Calculated properties

r2SCAN gives NaPt2B2 (space group Fddd) a ρ of 9.70 g cm⁻³, a decomposition energy (negative if stable) of 48 meV per atom, a cohesive energy (E_coh) of 5.30 eV atom⁻¹ and a density of states at the Fermi energy of 0.27 per eV per atom.